Computed values

| Compound | Symmetry | Theory | Bulk modulus [GPa] |
|---|---|---|---|
| Zn2Ge5N8 | Pmn21 | r2SCAN | 168 |
| BiSe3Sn | P21/m | r²SCAN+rVV10 | 36 |
| Al2O7Pd2 | C2/m | r2SCAN | 88 |
| C2MoNTi2 | P-3m1 | r2SCAN | 301 |
| CuO3Sc | Pnma | r²SCAN+U+rVV10 | 203 |
| As2MoS2Sc2 | R3m | r2SCAN | 36 |
| O8Sc7 | Fm-3m | PBEsol | 172 |
| Sb2Sn | P4/mmm | r²SCAN+rVV10 | 61 |